Computed values

Q: What does SOGGA give for Co2 Fe1 Pd3 Pt2 [I4mm, no. 107] (1 + 1 superlattice)?
A: The D(E) averaged from about 0.4 eV below to about 0.4 eV above EF is 0.982 states/eV per atom, the electron spin polarization in an energy window around EF is -37.18 % and the largest local magnetic moment (spin contribution) is 2.961 μ_B.

Task: estimate the mBEEF result for Co3 Ru1 Ta2 [R-3m, no. 166].
Answer: D(E) averaged from about 0.4 eV below to about 0.4 eV above EF 0.894 states/eV per atom, electron spin polarization in an energy window around EF -1.79 % and largest local magnetic moment (spin contribution) 1.424 μ_B

Q: What does PBEsol give for Co3 Nb4 Pt3 Ru2 [R-3m, no. 166] (2 + 2 superlattice)?
A: The D(E) averaged from about 0.4 eV below to about 0.4 eV above EF is 1.283 states/eV per atom, the electron spin polarization in an energy window around EF is -1.82 % and the largest local magnetic moment (spin contribution) is 0.293 μ_B.

Q: What does PBEsol give for C2 Ga1 Ge1 Mn2 Zr2 [P3m1, no. 156] (2 + 2 superlattice)?
A: The D(E) averaged from about 0.4 eV below to about 0.4 eV above EF is 0.548 states/eV per atom, the electron spin polarization in an energy window around EF is -20.22 % and the largest local magnetic moment (spin contribution) is 1.406 μ_B.

Q: What does SCAN give for Pd1 V5 [P4/mmm, no. 123]?
A: The D(E) averaged from about 0.4 eV below to about 0.4 eV above EF is 1.133 states/eV per atom.

Q: What does SOGGA give for Ge1 Ni2 Sr1 [R-3m, no. 166]?
A: The D(E) averaged from about 0.4 eV below to about 0.4 eV above EF is 0.637 states/eV per atom.

Task: estimate the optB88-vdW result for ordered V2CSn0.5Ge0.5 [P-6m2, no. 187] (1 + 1 superlattice).
Answer: D(E) averaged from about 0.4 eV below to about 0.4 eV above EF 0.743 states/eV per atom

Task: estimate the v2-sregTM result for SrNiS3 [P63/mmc] (remark: doubtful: the average over energy may be far from the value at the Fermi level itself, and can even change the other way).
Answer: D(E) averaged from about 0.4 eV below to about 0.4 eV above EF 0.441 states/eV per atom

Task: estimate the mTASK result for Cu1 O2 Tl1 [P63/mmc, no. 194].
Answer: D(E) averaged from about 0.4 eV below to about 0.4 eV above EF 0.769 states/eV per atom

Q: What does rev-vdW-DF2 give for ordered TiTe0.25S0.25Se1.5 [Pm, no. 6]?
A: The D(E) averaged from about 0.4 eV below to about 0.4 eV above EF is 0.401 states/eV per atom.

Q: What does LAK give for K2Ga2O2TeS [Pmm2] (3 + 3 superlattice) (remark: doubtful: the k-mesh, or the interpolation on it, may be too coarse)?
A: The D(E) averaged from about 0.4 eV below to about 0.4 eV above EF is 0.142 states/eV per atom.

Q: What does TPSS give for Al2 Co1 Cu2 [Imm2, no. 44]?
A: The D(E) averaged from about 0.4 eV below to about 0.4 eV above EF is 0.473 states/eV per atom.

Q: What does r2SCAN+rVV10 give for YNi [P63/mmc]?
A: The D(E) averaged from about 0.4 eV below to about 0.4 eV above EF is 0.597 states/eV per atom.

Task: estimate the HSE06 result for Nb3Tl [Pm-3n].
Answer: D(E) averaged from about 0.4 eV below to about 0.4 eV above EF 0.974 states/eV per atom

Q: What does r2SCAN+SOC give for Ag1 Al2 La1 Pd1 Pt1 [P2/m, no. 10] (1 + 1 superlattice)?
A: The D(E) averaged from about 0.4 eV below to about 0.4 eV above EF is 0.477 states/eV per atom.

Task: estimate the MS1 result for Ga4 Nd1 Sb2 Y1 [P4/mmm, no. 123] (1 + 1 superlattice) (remark: doubtful: the cells may be in different spin or electronic states, so their differences needn't come from the stated change).
Answer: D(E) averaged from about 0.4 eV below to about 0.4 eV above EF 0.586 states/eV per atom, electron spin polarization in an energy window around EF 34.24 % and largest local magnetic moment (spin contribution) 2.699 μ_B

Q: What does optPBE-vdW give for Au2MnRhS4 [P2] (1 + 1 superlattice)?
A: The D(E) averaged from about 0.4 eV below to about 0.4 eV above EF is 0.391 states/eV per atom, the electron spin polarization in an energy window around EF is -73.93 % and the largest local magnetic moment (spin contribution) is 1.949 μ_B.

Task: estimate the HISS result for FeIr2Co [P4/mmm].
Answer: D(E) averaged from about 0.4 eV below to about 0.4 eV above EF 0.534 states/eV per atom, electron spin polarization in an energy window around EF 0.04 % and largest local magnetic moment (spin contribution) 3.530 μ_B

Q: What does r²SCAN give for MnFe [Pm-3m]?
A: The D(E) averaged from about 0.4 eV below to about 0.4 eV above EF is 0.989 states/eV per atom, the electron spin polarization in an energy window around EF is 82.35 % and the largest local magnetic moment (spin contribution) is 2.746 μ_B.

Task: estimate the r²SCAN result for B2 Co1 Cr2 [Immm, no. 71].
Answer: D(E) averaged from about 0.4 eV below to about 0.4 eV above EF 0.721 states/eV per atom

Task: estimate the WC result for B1 Ru1 Y2 Zn1 [P4/mmm, no. 123].
Answer: D(E) averaged from about 0.4 eV below to about 0.4 eV above EF 0.564 states/eV per atom

Q: What does PBEsol give for Au3 Rh1 Ti2 [P4mm, no. 99]?
A: The D(E) averaged from about 0.4 eV below to about 0.4 eV above EF is 0.661 states/eV per atom.

Task: estimate the optB88-vdW result for As1 S1 Sc2 [R-3m, no. 166].
Answer: D(E) averaged from about 0.4 eV below to about 0.4 eV above EF 0.414 states/eV per atom

Task: estimate the vdW-DF2 result for ordered Hf0.5Zr0.5TaGe [I4mm, no. 107].
Answer: D(E) averaged from about 0.4 eV below to about 0.4 eV above EF 0.499 states/eV per atom

Task: estimate the r²SCAN result for Al1 B1 Ga2 P3 Sb1 [P3m1, no. 156] (1 + 1 superlattice).
Answer: D(E) averaged from about 0.4 eV below to about 0.4 eV above EF 0.134 states/eV per atom

Q: What does OFR2 give for ordered PdPtSi0.5Ge0.5 [P3m1, no. 156] (1 + 1 superlattice)?
A: The D(E) averaged from about 0.4 eV below to about 0.4 eV above EF is 0.310 states/eV per atom.

Q: What does r²SCAN give for B1 C1 Ru2 [P-6m2, no. 187] (2 + 2 superlattice)?
A: The D(E) averaged from about 0.4 eV below to about 0.4 eV above EF is 0.333 states/eV per atom.

Task: estimate the HSE06 result for ordered Sc2Zr0.5Ti0.5O [P-3m1, no. 164] (2 + 2 superlattice).
Answer: D(E) averaged from about 0.4 eV below to about 0.4 eV above EF 0.614 states/eV per atom

Task: estimate the HSE06 result for Ir1 Mn1 Pt2 [P4/mmm, no. 123] (remark: not the ground state).
Answer: D(E) averaged from about 0.4 eV below to about 0.4 eV above EF 0.514 states/eV per atom, electron spin polarization in an energy window around EF 20.89 % and largest local magnetic moment (spin contribution) 4.212 μ_B

Q: What does LDA give for Au1 Ba1 Sn1 [Pnma, no. 62]?
A: The D(E) averaged from about 0.4 eV below to about 0.4 eV above EF is 0.603 states/eV per atom.

Q: What does HSE06 give for Al1 Cu1 Pd2 [Pmma, no. 51] (4 + 4 superlattice)?
A: The D(E) averaged from about 0.4 eV below to about 0.4 eV above EF is 0.242 states/eV per atom.

Q: What does r²SCAN give for Hf4 Pd1 [I4/mmm, no. 139]?
A: The D(E) averaged from about 0.4 eV below to about 0.4 eV above EF is 0.936 states/eV per atom.